Simulation summary

[PBEsol] trigonal K2GeF6, -1.2% isotropic strain within the (0001) plane: unit cell dimension a = 5.561 Å, cell parameter along the c axis = 4.683 Å, volumetric mass density = 3.506 g/cm³, mean nearest-neighbour (NN) spacing = 2.038 Å, d_min(F–first shell) = 1.818 Å, first-shell F bond distance (max.) = 1.818 Å [measured: unstrained K2GeF6 (J1_13 type, P-3m1): a = 5.63, c = 4.66 Å; unstrained K2GeF6 (P-3m1): density = 3.32 g/cm³]